DFT results

At the HSE06 on r²SCAN geometries level, a Ga atom (bonded to 4 O; 3.71 Å from the defect) at an O vacancy (charge +2; the missing O was bonded to 2 In, 1 Ga and 1 Zn; nearest metals Zn at 2.5 Å, In at 2.5 Å, Ga at 2.7 Å, In at 2.8 Å and Zn at 3.1 Å) in glassy InGaZnO4 (remark: such values missed their lab check; a learned potential made the glass) shows a nuclear quadrupole coupling constant C_Q of ⁷¹Ga of 21.8 MHz. According to r²SCAN with semicore states, a Ga atom (bonded to 4 O at 1.80 to 1.89 Å) (the higher in coupling of 2 such) in a-InGaO (In:Ga = 1:1) (no defects, quench #4) (remark: such values missed their lab check; a learned potential made the glass) has a nuclear quadrupole coupling constant C_Q of ⁷¹Ga of -15.5 MHz. At the r²SCAN with semicore states level, a Ga atom (bonded to 5 O at 1.86 to 2.13 Å) in amorphous In-Ga-Zn oxide (In:Ga:Zn = 4:2:3) (defect-free, quenched sample 3) (remark: such values missed their lab check; a learned potential made the glass) shows a nuclear quadrupole coupling constant C_Q of ⁷¹Ga of 16.1 MHz. At the LAK on r²SCAN geometries level, a Ga atom (with a share of the trapped electrons; neighbours O at 1.84, 1.91 and 1.97 Å; nearest metal In at 2.55 Å; 2.6 Å from the defect) at an O vacancy holding one H (charge -1; as H on metal; the missing O was bonded to 1 In, 1 Ga and 1 Zn; nearest metals In at 2.0 Å, Zn at 2.1 Å, Ga at 2.6 Å, Ga at 3.2 Å and Zn at 3.5 Å) in amorphous InGaZnO_x (In/Ga/Zn molar ratio 1/2/1) (remark: such values missed their lab check; a learned potential made the glass; metals trap two of the electrons, and in HSE06 such forms are almost never as stable as charge +1; includes a lasting rearrangement of the glass) shows a nuclear quadrupole coupling constant C_Q of ⁷¹Ga of 28.2 MHz and an electric field gradient asymmetry parameter of 0.28. At the r2SCAN level, a Ga atom (bonded to 5 O at 1.85 to 2.03 Å) in amorphous Ga2O3 (defect-free, quenched sample 3) (remark: such values missed their lab check; a learned potential made the glass) shows a nuclear quadrupole coupling constant C_Q of ⁷¹Ga of -19.8 MHz and an electric field gradient asymmetry parameter of 0.78. At the HSE06 on r²SCAN geometries level, a Ga atom (bonded to 6 O; 3.69 Å from the defect) at interstitial H (charge +1; as a hydroxyl; nearest metals Ga at 2.3 Å, Zn at 2.5 Å, Ga at 2.5 Å, Ga at 2.5 Å and Zn at 2.8 Å) in amorphous InGaZnO_x (In/Ga/Zn molar ratio 1/4/1) (remark: such values missed their lab check; a learned potential made the glass) shows a nuclear quadrupole coupling constant C_Q of ⁷¹Ga of 11.6 MHz. According to HSE06 on r²SCAN geometries, a Ga atom (bonded to 4 O at 1.84 to 1.87 Å) (the lower in coupling of 2 such) in amorphous InGaZnO_x (In/Ga/Zn molar ratio 2/2/1) (no defects, quench #8) (remark: such values missed their lab check; a learned potential made the glass) has a nuclear quadrupole coupling constant C_Q of ⁷¹Ga of 6.5 MHz. At the HSE06 on r²SCAN geometries level, a Ga atom (bonded to 4 O at 1.83 to 1.85 Å) in a-GaZnO (Ga:Zn = 2:1) (no defects, quench #1) (remark: such values missed their lab check; a learned potential made the glass) shows a nuclear quadrupole coupling constant C_Q of ⁷¹Ga of -11.2 MHz.